Simulation summary

With LAK on r2SCAN geometries, we obtain for a Ga atom (bonded to 4 O at 1.83 to 1.89 Å) in low-density amorphous InGaZnO4 (5.24 g/cm³) (defect-free, quenched sample 8) (remark: such values missed their lab check; a learned potential made the glass) a quadrupole coupling C_Q of ⁷¹Ga of 15.6 MHz.
With HSE06-D3(BJ)//r2SCAN+rVV10 with a ωB97M-V cluster correction, we obtain for the etch step (*O)2SiF2 + COF2(g) → (*O)SiF3 + *OCOF (COF2 breaking the Si-O back bond) on α-quartz SiO2(0001) slab terminated with 9.7 fluorine atoms per nm² (1.44 nm² cell) (remark: not checked against measurements) an adsorption energy before reaction (negative if bound) of -0.22 eV and a reaction energy (from the separated reactants to the product) of 0.66 eV.